DFT results

Within DFT-HSE06, the (101) surface plane of Ba2 Bi3 O2 Sr4 (I4/mmm) (14.9 Å thick film) is found to have a work function of 2.98 eV.
Within DFT (LDA), the (100) surface plane of Al3 Pt1 (Pnma) (6.8 Å thick film) is found to have a work function of 4.27 eV.
The (100) surface plane of Ba1 Ir2 Sn2 (P4/nmm) (4.5 Å thick film) was studied in DFT-PBEsol, where its work function equals 3.39 eV.
Within DFT-HSE06, the (100) surface plane of Au2 In1 Zn2 (P4/mbm) (3.9 Å thick film) is found to have a work function of 4.37 eV.
The (100) surface plane of In1 Np2 Pt2 (P4/mbm) (3.8 Å thick film) was studied in r2SCAN+SOC, where its work function equals 3.42 eV.
Within optB86b-vdW, the (110) surface of MgRuNiGa (F-43m) (6.3 Å film) is found to have a work function of 4.52 eV.
Within DFT-PBEsol, a slab cut parallel to the (10-10) plane of Pd3 Ta1 (~14 Å thick ({10-10} of the parent hexagonal lattice), outermost Pd replaced by Ni) is found to have a work function of 4.90 eV.
The (100) surface plane of Ca1 Ni1 O3 (I4/mcm) (5.0 Å thick film) was studied in DFT-PBEsol, where its work function equals 5.81 eV.